Calculated properties

Formula; Space group; System; Method; Remark; Result
Pt5GeP; P4/mmm, No. 123; -; r²SCAN+rVV10; -; formation energy -0.30 eV atom⁻¹
MgZn5SiO8; Immm, No. 71; -; WC; doubtful: it includes the strain energy of another functional's geometry; formation energy -1.83 eV atom⁻¹
rubidium technetium hydride Rb3TcH6; Fm-3m, No. 225; -; r2SCAN; -; V/N 17.5 Å3/atom
gold cobalt oxide AuCoO2; R-3m, No. 166; -; SCAN; -; calculated minimum direct band gap 1.362 eV
Ni2Fe3Co2; Imm2; -; r2SCAN; doubtful: it relaxed to a cell whose proportions differ from the given one's by over 8%; "near-Fermi-level density of states (DOS, window half-width ≈ 0.2 eV) 0.591 states/eV per atom; near-E_F spin polarization -57.08 %; maximum atom-resolved spin moment 3.025 μB"
hafnium niobium chromium nitride HfNbCrN3; C2/m, No. 12; -; HSE06; "not the ground state; doubtful: it includes the strain energy of another functional's geometry"; formation energy -1.16 eV atom⁻¹
Zr-Co-Zn compound Zr2CoZn; P4/mmm, No. 123; same cell size and shape as Ti2CoZn; r²SCAN+rVV10; -; "near-Fermi-level density of states (DOS, window half-width ≈ 0.2 eV) 0.682 states/eV per atom; mean Fermi speed 3.565 10⁵ m/s"
Na-Ca-Tl-Sn compound NaCaTlSn; F-43m, No. 216; -; PET-OMat-S (machine-learned potential); -; formation energy -0.38 eV atom⁻¹
In4SbAs3Sn4S4; R3m, No. 160; -; HSE06; doubtful: it includes the strain energy of another functional's geometry; formation energy -0.22 eV atom⁻¹
Zr2VS4Te2; Cm, No. 8; -; r²SCAN+D3(BJ); -; "minimum first-shell coordination distance d_min of S 2.372 Å; d_max from S to its first coordination shell 2.565 Å"
Ti-Fe-Co-Al compound TiFeCoAl; F-43m, No. 216; -; MACE-MPA-0 (machine-learned potential); -; "G_H 111.7 GPa; VRH-averaged elastic modulus E 280.4 GPa; C11 315.2 GPa; C12 128.6 GPa; C44 126.0 GPa; Poisson's ratio (Voigt–Reuss–Hill average) 0.255"
Pb5SSe4; C2/m, No. 12; (001) biaxial strain, ε = +2%; PBEsol; -; V/N 28.5 Å3/atom
Ta-Cu compound Ta2Cu; Fmmm, No. 69; -; MACE-MPA-0 (machine-learned potential); without LO-TO splitting; maximum zone-center phonon frequency (no LO-TO splitting) 194 cm^-1
C8H2Cl4O4; C2/m; at 1.5 GPa; BEEF-vdW; -; V/N 14.1 Å3/atom
Mo-Ir-Co compound Mo2IrCo5; Amm2, No. 38; shear strain of +2.25% between the [010] and [100] directions; PET-OMat-S (machine-learned potential); -; "elastic strain energy 2.048 meV atom⁻¹; shear stress component 2.452 GPa"
Ta-Co-Au-Zn compound Ta3CoAu2Zn6; Cmmm, No. 65; -; r²SCAN+rVV10; not the ground state; calculated band-gap energy 0.00 eV
MgGa2Te4; Aem2; -; HSE12; -; calculated band-gap energy 1.98 eV
vanadium tungsten cobalt germanide V3WCo4Ge4; Pm, No. 6; -; HSE06; -; formation energy -0.07 eV atom⁻¹
NiPtBi3; P21/m; -0.75% uniaxial strain along [001]; PBEsol; -; V/N 22.8 Å3/atom
V-Pt compound V3Pt; Pm-3m, No. 221; -; PBEsol+SOC; -; near-Fermi-level density of states (DOS, window half-width ≈ 0.2 eV) 1.522 states/eV per atom
NaScAs2O7; C2, No. 5; (001) biaxial strain, ε = +2%; HSE06; -; calculated band-gap energy 5.67 eV
CaReF6; R-3m; -; TM; -; total magnetic moment per atom 0.38 μB per atom
cobalt platinum ruthenium silicide CoPtRu2Si5; P3m1, No. 156; -; PET-OMat-S (machine-learned potential); -; "G_H 27.92 GPa; VRH-averaged elastic modulus E 79.37 GPa; C11 198.2 GPa; C12 170.6 GPa; C13 138.3 GPa; C33 224.6 GPa"
UPSe; P4/nmm, No. 129; -; PET-OMat-S (machine-learned potential); -; formation energy -1.00 eV atom⁻¹